Simulation summary

When C substituting for O (C_O) in alpha-quartz silicon(IV) oxide [P3₂21, trigonal] (charge 0, spin 1, about C1 symmetry, nucleus: Si with 3 O at 1.61 to 1.62 Å and 1 C at 1.79 Å, 1.79 Å from the atom with the most spin, the higher in isotropic coupling's size of 2 such) is calculated with PBEsol on HSE06 geometries, the spin density integrated over the atom's Voronoi cell is 0.049 electrons.
When a Zn atom (bonded to 4 O; 2.41 Å from the defect) at an O vacancy holding one H (charge +1; as H on metal; the missing O was bonded to 2 In and 2 Zn; nearest metals Zn at 1.9 Å, In at 2.0 Å, In at 2.2 Å, Zn at 2.4 Å and Zn at 3.0 Å) in amorphous In-Ga-Zn oxide (In:Ga:Zn = 5:1:6) is calculated with r2SCAN (remark: not checked against measurements; a learned potential made the glass; without the cell's charged background, about 0.2 eV higher per unit of positive charge; with the core hole its sign may differ), the Zn 1s binding energy shift without final-state effects, relative to the Zn average in the defect-free film is 0.51 eV and the initial-state contribution to the Zn 1s binding energy shift, referenced to the same atom with no defect present is 0.44 eV.